At the r²SCAN level, Ba2LuIrO6 in Fm-3m shows a fractional change in magnetic moment per fractional change in volume of 0.06 and a bulk modulus under hydrostatic loading of 158 GPa.